Simulation summary

| formula | system | method | remark | zero-point correction to the activation energy of diffusion [eV] |
|---|---|---|---|---|
| an extra O atom in amorphous W39Si23N38 | mean over cells | DFT-r2SCAN | not checked against measurements; a most stable site has a host atom moved to another place, and a lower one may have been missed; a site's energy may be too low, if the glass itself settled; a cell of the glass isn't fully settled; the settled glass's own saddles weren't calculated, which makes the barrier unsure; a lower path may have been missed; a learned potential made the glass | -0.03 |
| excess oxygen atom in a-VN | begun with parallel moments, mean over cells | DFT-PBEsol | not checked against measurements; a most stable site has a host atom moved to another place, and a lower one may have been missed; the magnetic state may change with the impurity at a site; the glass itself settled at a site, which makes this unsure; leaves out a cell with no converged saddle; a learned potential made the glass | -0.01 |